rev-vdW-DF2 run on S2Se4Sn2W in P3m1 finished: density = 6.368 g/cm³, mean distance to the nearest neighbour = 2.626 Å, lattice constant a = 3.650 Å, lattice constant c = 18.11 Å, mean distance from the W site to its 6 nearest neighbours = 2.603 Å
PBEsol run on O3PbTi in I4/mcm finished: density = 8.351 g/cm³, mean distance to the nearest neighbour = 2.105 Å, lattice constant a = 5.537 Å, lattice constant c = 7.864 Å, mean distance from the Pb site to its 12 nearest neighbours = 2.774 Å; vs experiment: O3PbTi (P4mm): density 7.9 g/cm³ (single crystal)
PBE run on Cu4MgSn in F-43m, under uniaxial strain of -0.75% in the [110] direction finished: density = 7.435 g/cm³, mean distance to the nearest neighbour = 2.631 Å, shortest distance from Cu to its first shell of neighbours = 2.477 Å, longest distance from Cu to its first shell of neighbours = 2.520 Å, mean transverse strain = 0.211 %
r2SCAN run on InNbCS in R3m finished: density = 5.718 g/cm³, mean distance to the nearest neighbour = 2.370 Å, lattice constant a = 3.323 Å, lattice constant c = 22.95 Å, mean distance from the In site to its 3 nearest neighbours = 2.634 Å
PBE run on C2InV in P3m1, P3m1 site ordering, fraction of unlike pairs = 50% finished: density = 5.555 g/cm³, mean distance to the nearest neighbour = 1.985 Å, lattice constant a = 3.451 Å, lattice constant c = 22.01 Å
PBE run on RuGe in P63/mmc, started as NiAs type finished: density = 9.194 g/cm³, mean distance to the nearest neighbour = 2.506 Å, lattice constant a = 3.456 Å, lattice constant c = 6.064 Å, shortest distance from Ru to another atom = 2.506 Å
PBEsol run on CdSe2Zn in R3m finished: density = 5.547 g/cm³, mean distance to the nearest neighbour = 2.489 Å, lattice constant a = 4.130 Å, lattice constant c = 20.42 Å, mean distance from the Se site to its 4 nearest neighbours = 2.539 Å
r2SCAN run on tetragonal BaTiO3 in P4mm finished: density = 5.982 g/cm³, mean distance to the nearest neighbour = 2.095 Å, lattice constant a = 3.981 Å, lattice constant c = 4.085 Å, mean distance from the Ba site to its 8 nearest neighbours = 2.808 Å; vs experiment: density 6 g/cm³ (300 K), a = 3.992 Å (perovskite)